Simulation summary

At the r2SCAN level, a neutral Ni-on-Si antisite (site 2 of 2) in RuCoNi2Si8 (space group I4/mmm) (24-atom cell) shows a mean outward shift of the defect site's first shell of neighbours of 0.000 Å and a largest shift of a host atom of 0.095 Å.
According to r2SCAN, a neutral F-site vacancy in Ca<sub>5</sub>NbN<sub>4</sub>F<sub>2</sub> (space group Amm2, no. 38) (36-atom supercell) has a mean outward shift of the defect site's first shell of neighbours of 0.079 Å and a largest shift of a host atom of 0.584 Å.
According to r2SCAN, a neutral Mg-site vacancy (site 1 of 3) in Mg<sub>6</sub>CrMnO<sub>8</sub> (space group P4/mmm, no. 123) (32-atom supercell) has a mean outward shift of the defect site's first shell of neighbours of 0.128 Å and a largest shift of a host atom of 0.163 Å.
At the r2SCAN level, a neutral Cu-site vacancy (site 3 of 3) in Sr<sub>2</sub>Cu<sub>4</sub>Ga<sub>3</sub>Sn (space group P-4m2, no. 115) (30-atom supercell) shows a mean outward shift of the defect site's first shell of neighbours of 0.033 Å and a largest shift of a host atom of 0.307 Å.